Computed values

- O vacancy near the interface of monoclinic-phase ZrO2(001) on an amorphous SiO2 layer, mixed Si/Zr coordination (1 Si, 1 Zr), 0.6 Å inside a-SiO2 from interface 1: TASK (remark: one site in one model; one charge is only metastable; the same calculation in HSE06 missed its lab check) thermodynamic transition level ε(-1/-2) referenced to the valence band maximum of monoclinic ZrO2 5.37 eV